First-principles data

| Formula | Case | Method | Remark | Result |
|---|---|---|---|---|
| 2-atom Re cluster on clean Si(100), p(2×2) asymmetric-dimer reconstruction | putative ground state, reactive adsorption included | r²SCAN+rVV10 | this method missed its lab check; an atom lies within the surface; the lowest form lies wholly beneath the top layer; it reacts with the surface, and a lower structure may well be missing | binding energy per atom against isolated adatoms (positive if bound) -1.12 eV; energy per atom relative to the bulk metal 1.22 eV; binding energy per atom against free atoms (positive if bound) 6.74 eV |
| HI* → H* + I* on PF₃-precovered Rh(111) (3.0 PF₃/nm²) | slab cell with a surface area of 1.01 nm² | harmonic transition-state theory on r²SCAN+rVV10//rev-vdW-DF2 | the same calculation in rev-vdW-DF2 missed its lab check on clean surfaces' barriers; the saddle is mainly another motion than the bond's breaking; the slab's lower magnetic state isn't used | log10 of the forward rate constant in s⁻¹ (200 °C) 12.3; log10 of the forward rate constant in s⁻¹ (300 °C) 12.5; log10 of the forward rate constant in s⁻¹ (400 °C) 12.6; log10 of the backward rate constant in s⁻¹ (300 °C, per site at unit coverages) -5.1 |
| amorphous gallium zinc oxide with an atomic Ga:Zn ratio of 2:1 | O atom (bonded to 2 Ga and 2 Zn; 3.15 Å from the defect) at an O vacancy (charge +2; the missing O was bonded to 2 Ga and 1 Zn; nearest metals Zn at 2.2 Å, Ga at 2.9 Å, Ga at 3.4 Å, Ga at 3.4 Å and Zn at 3.4 Å) | r²SCAN | not checked against measurements; a learned potential made the glass; includes a lasting rearrangement of the glass; without the cell's charged background, about 0.2 eV higher per unit of positive charge; with the core hole its sign may differ | initial-state O 1s binding-energy shift (relative to its element's mean in the defect-free film) 0.54 eV; initial-state O 1s binding-energy shift (relative to the same atom without the defect) -0.18 eV |
| SiH(CH₃)₃(a) → Si(CH₃)₃(a) + H(a) on the Pt(111) facet | - | RPBE//rev-vdW-DF2 | the path may rise further; it probably has a faster way to split; only an estimate, as no saddle converged | energy of the transition state relative to the gas-phase reactant 1.01 eV |